Calculated properties

r2SCAN ΔSCF on r2SCAN+rVV10 geometries predicts that a surface O atom (bonded to Si, and to Hf of the adsorbate; 0.2 Å below the adsorbate-free surface's top heavy atom) beside the adsorbed product of the step O-H* + HfCp2Cl2 → O-Hf(C5H5)2Cl* + HCl on (101) surface of α-cristobalite SiO<sub>2</sub> with a single-silanol density of 4.9 nm⁻² (coverage 0.61 per nm²) (remark: its lab check passed, but had no case like this; the product may have lower forms) has a core-level O 1s binding energy (from the vacuum level of the adsorbate-free surface, calibrated to one measured line) of 536.71 eV, a core-level O 1s binding-energy shift (relative to the substrate's own line) of -1.26 eV, an initial-state part of the O 1s shift (relative to the substrate's own line) of -0.44 eV and a final-state (screening) part of the O 1s shift (relative to the substrate's own line) of -0.82 eV.
optB88-vdW//r2SCAN+rVV10 gives the reaction SiH3(NSi2H6) → SiH2(NSi2H6)* + H* at a full inhibitor layer of aniline (bound by aniline → C6H6N* + ½ H2; 2.0 per nm²) on bare W(110) slab (1.48 nm² cell) (remark: not checked against measurements; other bonds change too) a reaction energy (from the separated reactants to the adsorbed products) of -3.47 eV.